First-principles data

| crystal | symmetry | method | result |
|---|---|---|---|
| NaSr₂TcH₆ | Fm-3m | r2SCAN | energy above hull 0.0 meV/atom; cohesive energy 3.03 eV/atom; density 4.17 g/cm³ |
| BaMg₂PdAl | P4/mmm | r2SCAN | absorption of a small sphere in water (400 to 700 nm) 14 μm²/μm³; absorption of a small sphere in water (700 to 1350 nm) 6.4 μm²/μm³ |
| Sr₂Pt₃AgSn₄ | P-4m2 | r2SCAN | formation energy -0.7 eV/atom |
| NdTeO₃Br | P4/nmm | r2SCAN+rVV10 | formation energy -2.1 eV/atom |
| SrMnBi₂ | I4/mmm | r2SCAN+rVV10 | magnetic moment 0.0 μB/atom |
| SrCa₂GeN | P4/mmm | r2SCAN | magnetic moment 0.0 μB/atom |
| MnCr₂VTe₆ | R3 | HSE06 | theoretical band gap 0.0 eV |
| La₄Pt₂I₃ | P-3m1 | r2SCAN+rVV10 | plasma frequency 1.97 eV; rms Fermi velocity 2.63 ×10⁵ m/s; resistivity times mean free path 34.8 ×10⁻¹⁶ Ω m²; lowest plasma frequency 0.45 eV; highest plasma frequency 2.39 eV; resistivity times mean free path along best axis 23.7 ×10⁻¹⁶ Ω m² |
| Y3InTe6 | Cmc21 | r2SCAN+rVV10 shifted to the HSE06 gap | theoretical onset above band gap 0.35 eV; onset of direct absorption at 10 per μm 2.46 eV; direct absorption at 589 nm 5.4 per μm; efficiency of an ideal solar cell 0.5 μm thick by direct absorption 20.8 % |
| Sc5AuGa4 | P4/mmm | r2SCAN | reflectance (450 nm) 53 %; reflectance (550 nm) 56 %; reflectance (633 nm) 57 %; reflectance (650 nm) 57 % |
| LaY₂Sb₃ | P-3m1 | r2SCAN+rVV10 | interband ε2 (3 eV) 11; interband ε2 (5 eV) 9.5 |
| C12H8Br2N2O2 | P21/c | r2SCAN+rVV10 | nearest neighbours (C–H) 1.08 Å; nearest neighbours (O–N) 1.26 Å; nearest neighbours (C–C) 1.39 Å; nearest neighbours (C–Br) 1.90 Å |